Simulation summary

Within HSE, Co_{Sn} in rutile tin dioxide [No. 136] (net spin 1 μB at charge 0 and 2 μB at charge -1, in a metastable form at charge -1) (remark: a lower electronic state was found; such values missed their lab check) is found to have a luminescence band width at 0 K for capture of a hole by the defect with charge -1 of 0.49 eV.
Within HSE06 on r²SCAN geometries, an H atom (neighbours Ga at 1.56 Å (which has 3 O), In at 2.15 Å (5 O); nearest O at 2.69 and 2.75 Å; H at 2.28 Å) at an O vacancy holding two H (charge 0; as two H on metals; the missing O was bonded to 3 Ga; nearest metals Ga at 2.1 Å, Ga at 2.3 Å, Ga at 2.9 Å, Zn at 3.0 Å and Ga at 3.2 Å) in amorphous multicomponent oxide with In, Ga and Zn cations in a mole ratio of 1:4:1 (remark: such values missed their lab check, which had only other elements; a learned potential made the glass; includes a lasting rearrangement of the glass) is found to have a C_Q(²H) of 0.088 MHz and an EFG asymmetry parameter η of 0.07.
Within HISS, Al on In's site with added F near the interface of amorphous HfO2 on amorphous In2O3 (0.3 Å into the amorphous In2O3 from interface 1) (remark: one site in one model; the passivant doesn't stay bonded at the defect; not checked against measurements) is found to have a passivation reaction energy at the midgap Fermi level of amorphous In₂O₃, chemical potential set by F₂ molecules (negative if exothermic) of -1.27 eV and an energy of reaction for passivation from HF with 1/2 H₂ given off, Fermi energy at midgap of amorphous In₂O₃ (negative = exothermic) of 1.77 eV.
Within LAK on r²SCAN geometries, an O atom (bonded to 1 Ga and 2 Zn; 3.28 Å from the defect) at an O vacancy holding one H (charge +1; as H on metal; the missing O was bonded to 1 Ga and 3 Zn; nearest metals Zn at 1.7 Å, Zn at 2.0 Å, Ga at 2.1 Å, Zn at 2.9 Å and Ga at 3.4 Å) in amorphous gallium zinc oxide with an atomic Ga:Zn ratio of 1:1 (remark: such values missed their lab check; a learned potential made the glass) is found to have a ¹⁷O quadrupole coupling C_Q (eQV_zz/h) of 4.07 MHz.